First-principles data

Within DFT (r2SCAN), an O atom (neighbours Ga at 2.00 Å (which has 5 O), Zn at 2.10 Å (4 O), In at 2.14 Å (5 O), In at 2.43 Å (6 O); 1.91 Å from the defect) at an O vacancy (charge +2; the missing O was bonded to 2 In and 2 Ga; nearest metals Ga at 2.0 Å, Ga at 2.3 Å, In at 2.5 Å, In at 2.5 Å and Ga at 3.0 Å) in a-InGaZnO$_4$ (cooling rate 3 K/ps) (remark: such values missed their lab check; a learned potential made the glass) is found to have a ¹⁷O quadrupolar coupling constant C_Q of 2.12 MHz and an asymmetry parameter η of the electric field gradient tensor of 0.42. Within RPBE//rev-vdW-DF2, CN-covered Co(0001) (simulation cell of 0.85 nm² in the surface plane) (remark: not checked against measurements) is found to have an average formation energy per adsorbate at a coverage of 1.2 nm⁻², relative to gas-phase CH$_4$, NH$_3$ and H$_2$ of 2.63 eV, an average formation energy per adsorbate at a coverage of 2.4 nm⁻², relative to gas-phase CH$_4$, NH$_3$ and H$_2$ of 2.61 eV, an average formation energy per adsorbate at a coverage of 3.5 nm⁻², relative to gas-phase CH$_4$, NH$_3$ and H$_2$ of 2.66 eV, an average formation energy per adsorbate at a coverage of 4.7 nm⁻², relative to gas-phase CH$_4$, NH$_3$ and H$_2$ of 2.72 eV, an average formation energy per adsorbate at a coverage of 8.2 nm⁻², relative to gas-phase CH$_4$, NH$_3$ and H$_2$ of 3.05 eV and an average formation energy per adsorbate at a coverage of 9.4 nm⁻², relative to gas-phase CH$_4$, NH$_3$ and H$_2$ of 3.23 eV. Within r²SCAN-D4/SMD//B3LYP-D4, the aqueous cleavage of the Sn-O bond of Sn(OH)3-OGa(OH)2(H2O) (a cluster model of an oxide of In, Ga, Zn or Sn, such as IGZO or ITO) by acid hydrolysis with H3O⁺ (3 further explicit waters, etchant at 1 mol/L, hydrolysis) (remark: this method missed its lab check; the change with temperature is unreliable; the metal has fewer neighbors than in many solids, so may react far more easily than its film; the metal may hold too few waters; ωB97M-V's barriers on metals are below measured ones; forms with a further bridge, which can be much lower, were left out) is found to have a common logarithm of the transition-state theory (TST) rate per bond per second in 1 molar etchant at 80 °C of 6.8 and a common logarithm of the transition-state theory (TST) rate per bond per second in 1 molar etchant at 160 °C of 7.9. HNO$_3$(ads) on clean Cu(111) (coverage 1.14 per nm², reacted: split into NO2 (on Cu) and OH (on Cu), 1 N-O bond opened) was studied in r²SCAN+rVV10 (remark: this method missed its lab check; other products may be lower), where its adsorption energy with surface reaction, referenced to the gas-phase molecule (exothermic negative) equals -2.71 eV. An O atom (bonded to 3 In and 1 Ga; to 2 In and 1 Ga without the defect; 3.59 Å from the defect) at interstitial H (charge +1; as a hydroxyl; nearest metals Ga at 2.3 Å, In at 2.6 Å, In at 2.8 Å, In at 3.0 Å and In at 3.0 Å) in amorphous In-Ga oxide (In:Ga = 3:1) was studied in DFT (r2SCAN) (remark: such values missed their lab check; a learned potential made the glass; the sign means little, as η is near 1), where its ¹⁷O quadrupolar coupling constant C_Q equals 2.62 MHz and its asymmetry parameter η of the electric field gradient tensor equals 0.91. Within HSE06 ΔSCF on r²SCAN+rVV10 geometries, a surface Al atom (bonded to F and 3 N; 1.7 Å below the adsorbate-free surface's top heavy atom; one of 2 alike) beside intact adsorbed HfCl4 on AlN(0001) with 0.75 F per top-layer Al atom (adsorption density 1.00 nm⁻²) (remark: its lab check passed, but had no case like this; the slab has an unscreened polarization field; the slab's own field lowers the top's lines by roughly 0.55 eV against the substrate's; a bond of the surface opens) is found to have an Al 2p3/2 relative binding energy (substrate line set to zero) of -0.30 eV. The reaction O-H* + HfCl4 → O-HfCl3* + HCl at a full inhibitor layer of butanethiol (bound by BuSH + OH* → C4H9S* + H2O; 3.1 per nm²), less one molecule per cell, on amorphous Ta$_2$O$_5$ with 4.7 OH/nm² (lateral cell area: 1.27 nm²) was studied in r²SCAN+rVV10 (remark: not checked against measurements; one patch of a glass that a learned potential made; the slab has a lower form), where its reaction energy from the separated reactants to the adsorbed products equals -1.05 eV. Within transition-state theory on optB88-vdW//r²SCAN+rVV10, the reaction WCl5 → WCl3* + Cl* + Cl* (in which further bonds part too) on bare ruthenium(0001) (10 Pa gas pressure, 1.01 nm² cell) (remark: r2SCAN+rVV10 missed its lab check on sticking probabilities; other bonds change too) is found to have a log10 of the site-normalised net rate (s⁻¹) at 150 °C, parallel reactions not considered of 4.1, a log10 of the site-normalised net rate (s⁻¹) at 250 °C, parallel reactions not considered of 4.1, a log10 of the site-normalised net rate (s⁻¹) at 350 °C, parallel reactions not considered of 4.0 and a log10 of the site-normalised net rate (s⁻¹) at 450 °C, parallel reactions not considered of 3.9. an unsupported (111) nanosheet comprising 5 cationic layers of orthorhombic Pca21-Hf$_{0.5}$Zr$_{0.5}$O$_2$ ([001] polar axis, Hf and Zr on alternating atomic planes, H$_2$O adsorbed on both surfaces at 6 per 45 Å² each) was studied in LDA on r²SCAN+rVV10 geometries (remark: not checked against measurements; some molecules are loosely bound and turn easily; sensitive to the arrangement of H), where its vacuum level offset ΔE$_{vac}$ (positive polar face minus negative polar face) equals -2.57 eV. Within HSE06 on r²SCAN geometries, glide on (111) with slip vector 1/2[1-10] in cubic gallium arsenide (GaAs) (F-43m) (glide-type plane, not shuffle) (remark: not checked against measurements) is found to have an unstable stacking fault energy γ$_{usf}$ with in-plane relaxation also allowed of 1341 mJ/m². Within r²SCAN molecular dynamics, the recoil ejection of O(CH3) from the surface of α-cristobalite SiO2(101) with 4.9 OCH3 per nm² (1.63 nm² cell, 0 K, one simulation of a 7.224 eV kick along the outward normal to the whole O(CH$_3$) unit, which is anchored by 1 O-Si bond and whose O sits 1.83 Å below the top atom) is found to have a force on the O(CH$_3$) group directed back towards the surface at 7.94 fs of 4.87 eV/Å, a force on the O(CH$_3$) group directed back towards the surface at 18.71 fs of 4.10 eV/Å, a force on the O(CH$_3$) group directed back towards the surface at 32.19 fs of 3.19 eV/Å, a force on the O(CH$_3$) group directed back towards the surface at 54.69 fs of 0.84 eV/Å, a force on the O(CH$_3$) group directed back towards the surface at 89.19 fs of 0.29 eV/Å and a force on the O(CH$_3$) group directed back towards the surface at 132.69 fs of 0.03 eV/Å. The reaction 1/2 F2(g) → F(surface) on bare NiAl(110) following fluorine adsorption, 1.1 × 10¹⁴ cm⁻² F added (lateral cell area of 0.92 nm²) was studied in rev-vdW-DF2//r²SCAN+rVV10 (remark: r2SCAN+rVV10 missed its lab check), where its mean ΔE$_{rxn}$ from zero up to this coverage equals -3.68 eV. the gas-phase dissociative ionization e⁻ + ZrCp(OH) → Zr(OH) + Cp⁺ + 2 e⁻ was studied in B2GP-PLYP-D3(BJ)//ωB97X-D3(BJ) (remark: not checked against measurements; spin-contaminated), where its 0 K thermochemical threshold energy equals 12.93 eV. the aqueous half-reaction [MoOF3(OH)(H2O)] + e⁻ ⇌ [MoOF3(OH)(H2O)]⁻ was studied in PBE0-D3(BJ)/SMD//B3LYP-D4 with no outer waters and a literature proton hydration energy (remark: the same calculation in ωB97M-V/SMD missed its lab check; the method's mean absolute error on like measurements is 0.38 V), where its E⁰ vs. standard hydrogen electrode equals 0.58 V. An In atom (bonded to 5 O; to 6 O without the defect; 2.06 Å from the defect) at an O vacancy (charge +2; the missing O was bonded to 1 In and 2 Ga; nearest metals In at 2.1 Å, Ga at 2.2 Å, Ga at 2.3 Å, Ga at 2.7 Å and Ga at 3.2 Å) in amorphous indium gallium oxide with an atomic In:Ga ratio of 1:1 was studied in DFT (r2SCAN) (remark: such values missed their lab check, which had only other elements; a learned potential made the glass; includes a lasting rearrangement of the glass), where its ¹¹⁵In quadrupolar coupling constant C_Q equals 316 MHz and its asymmetry parameter η of the electric field gradient tensor equals 0.57. the isolated neutral Se–Te diatomic system (most stable electronic state found within the spin-unrestricted approach) was studied in scalar-relativistic r²SCAN, where its ⟨S²⟩(R = 0.7 Å) equals 2.02, its ⟨S²⟩(R = 0.8 Å) equals 2.02, its ⟨S²⟩(R = 0.9 Å) equals 2.01, its ⟨S²⟩(R = 1 Å) equals 2.01, its ⟨S²⟩(R = 1.1 Å) equals 2.01 and its ⟨S²⟩(R = 1.2 Å) equals 2.01. Within PBE0-D3(BJ)//ωB97X-D3(BJ), the electron-induced dipolar dissociation of gaseous AsFBr$_2$ into Br⁻ and AsFBr⁺ (remark: not checked against measurements) is found to have a 0 K thermochemical threshold energy of 8.18 eV. Within rev-vdW-DF2//r²SCAN+rVV10, the reaction MoO2Cl2 → MoOCl* + O* + Cl* (in which further bonds part too) on clean (001) surface of C54-TiSi$_2$ (lateral cell area: 1.57 nm²) (remark: not checked against measurements; other bonds change too; the slab has a lower form) is found to have a reaction energy to the adsorbed products relative to the separated reactants (annealed surface) of -5.68 eV. HfCl4 adsorbed on a full inhibitor layer of acetylacetone (enol) (bound by Hacac → C5H7O2* + ½ H2; 3.4 per nm²), less one molecule per cell, on bare TiN(100) slab (lateral cell area: 1.78 nm²) was studied in r²SCAN+rVV10 (remark: it binds more strongly between the inhibitors), where its shortest distance from the molecule's Hf to an inhibitor's H equals 3.37 Å, its precursor Hf height relative to the top of the undisturbed layer (highest heavy atom) equals 3.4 Å and its Q$_{Bader}$(adsorbate) equals -0.09 e. Within LAK on r²SCAN geometries, an O atom (neighbours Ga at 1.81 Å (which has 4 O), Ga at 1.82 Å (4 O); 2.23 Å from the defect) at an O vacancy (charge +1; the missing O was bonded to 3 Ga; nearest metals Ga at 1.8 Å, Ga at 1.9 Å, Ga at 2.9 Å, Zn at 3.7 Å and Ga at 3.7 Å) in amorphous gallium zinc oxide with an atomic Ga:Zn ratio of 5:1 (remark: a learned potential made the glass; this form is never the stable one in HSE06) is found to have a site-projected s spin magnetisation (PAW sphere) of 0.014 electrons and a spin-up minus spin-down p occupancy of the atom's PAW sphere of 0.045 electrons. δ′-Ti$_2$N was studied in r²SCAN + Boltzmann transport with electron-phonon scattering (remark: this method missed its lab check), where its phonon-limited electrical resistivity along a at 295 K equals 34.8 μΩ-cm, its phonon-limited electrical resistivity along c at 295 K equals 44.8 μΩ-cm, its phonon-limited ρ (295 K, from direction-averaged σ) equals 37.6 μΩ-cm and its electron mean free path at 295 K, ρλ/ρ$_{ph}$ equals 4.82 nm. an isolated pair of neutral Be and Br atoms (lowest electronic state found, relative to the separate atoms) was studied in scalar-relativistic CCSD(T) (remark: not checked against measurements), where its interaction energy at a separation of 1.4 Å equals 2.477 eV, its interaction energy at a separation of 1.5 Å equals -0.025 eV and its interaction energy at a separation of 1.6 Å equals -1.584 eV. the isolated neutral Ne–Zr diatomic system (putative electronic ground state) was studied in scalar-relativistic r²SCAN, where its ε$_{HOMO}$(R = 1.8 Å) equals -3.43 eV, its ε$_{HOMO}$(R = 2 Å) equals -2.71 eV, its ε$_{HOMO}$(R = 2.2 Å) equals -2.90 eV, its ε$_{HOMO}$(R = 2.4 Å) equals -3.02 eV, its ε$_{HOMO}$(R = 2.6 Å) equals -3.10 eV and its ε$_{HOMO}$(R = 2.8 Å) equals -3.14 eV. Within r²SCAN+rVV10, the reaction Sc* + 3 F* + 3 Sn(acac)2(g) → Sc vacancy + Sc(acac)3(g) + 3 SnF(acac)(g) at a top Sc atom (originally bonded to 5 F) on fivefold site of ScF$_3$(100) (lateral cell area of 1.62 nm²) (remark: this method missed its lab check on which materials etch; the vacancy's form may be peculiar to r2SCAN+rVV10) is found to have an overall energy of reaction per atom etched of 3.45 eV.